Simulation summary

When R-3 MgPSe3 (0001) with a Fm-3m Al (111) overlayer, fit 2 is calculated with r2SCAN+rVV10 with HSE06 band edges (remark: this method failed a lab check: a barrier's change between two metals on one substrate), the electron injection barrier is 1.68 eV and the hole injection barrier is 1.32 eV.
When a film of Co (0001) on HfO2 (210) (polar orthorhombic hafnia type) is calculated with r2SCAN+rVV10 with HSE06 band edges, the electron injection barrier is 2.64 eV.
When a film of Pd (001) on lithium niobate-structured LiNbO3 (11−20) is calculated with r2SCAN+rVV10 with HSE06 band edges, the electron injection barrier is 1.41 eV.
We ran r2SCAN+rVV10 with HSE06 band edges on P63/mmc PtSn(10-10) on P-421m BaS3(100) (remark: this method failed a lab check: a barrier's change between two metals on one substrate) and found that its electron injection barrier is 0.598 eV and its hole injection barrier is 1.85 eV.
We ran r2SCAN+rVV10 with HSE06 band edges on Fm-3m SnF3 (100) with a Cmcm ZrGe2 (010) overlayer (remark: this method failed a lab check: a barrier's change between two metals on one substrate) and found that its electron injection barrier is 1.55 eV and its hole injection barrier is 2.42 eV.
We ran r2SCAN+rVV10 with HSE06 band edges on Pt(111) on SrMoO4(001) (scheelite structure) and found that its electron injection barrier is 1.55 eV.
When Yb on BeTe(110) is calculated with r2SCAN with HSE06 band edges (remark: this method failed a lab check: a barrier's change between two contacts on one III–V crystal; this method failed a lab check: a barrier's change between two nitrides or other such compounds on Si or Ge), the electron injection barrier is 0.917 eV and the hole injection barrier is 1.49 eV.
When Cc Cu2SiS3 (010) with a Fm-3m Pt (111) overlayer is calculated with r2SCAN+rVV10 with HSE06 band edges (remark: this method failed a lab check: a barrier's change between two metals on one substrate), the electron injection barrier is 1.42 eV and the hole injection barrier is 1.09 eV.
When P3121 GeO2 (10-10) with a Fd-3m NdPt2 (110) overlayer, fit 2 is calculated with r2SCAN+rVV10 with HSE06 band edges (remark: this method failed a lab check: a barrier's change between two metals on one substrate; 4f levels left out), the electron injection barrier is 1.26 eV and the hole injection barrier is 4.18 eV.
We ran r2SCAN+rVV10 with HSE06 band edges on P21/c La2Si2O7 (011) with a Pnnm Pd2B (101) overlayer (remark: this method failed a lab check: a barrier's change between two metals on one substrate) and found that its electron injection barrier is 4.11 eV and its hole injection barrier is 2.84 eV.
We ran r2SCAN+rVV10 with HSE06 band edges on Fm-3m Rb2O (111) with a Cmcm HfTe5 (010) overlayer (remark: this method failed a lab check: a barrier's change between two metals on one substrate) and found that its electron injection barrier is 2.02 eV and its hole injection barrier is 0.731 eV.
We ran r2SCAN+rVV10 with HSE06 band edges on Pm-3m TiRe(100) on Pnma GeS(100) (remark: this method failed a lab check: a barrier's change between two metals on one substrate) and found that its electron injection barrier is 0.524 eV and its hole injection barrier is 1.16 eV.
When P3121 AlAsO4 (0001) with a Fm-3m Pt (111) overlayer is calculated with r2SCAN+rVV10 with HSE06 band edges (remark: this method failed a lab check: a barrier's change between two metals on one substrate), the electron injection barrier is 1.92 eV and the hole injection barrier is 4.31 eV.
When Mo(110) on LaScO3(100) (orthorhombic perovskite structure) is calculated with r2SCAN+rVV10 with HSE06 band edges, the electron injection barrier is 1.61 eV.
When Fm-3m SrS (100) with a Fm-3m Al (100) overlayer is calculated with r2SCAN+rVV10 with HSE06 band edges (remark: this method failed a lab check: a barrier's change between two metals on one substrate), the electron injection barrier is 1.14 eV and the hole injection barrier is 2.28 eV.
We ran r2SCAN+rVV10 with HSE06 band edges on Pm-3m VRh3(110) on P21/c La2Si2O7(011) (remark: this method failed a lab check: a barrier's change between two metals on one substrate) and found that its electron injection barrier is 3.11 eV and its hole injection barrier is 3.83 eV.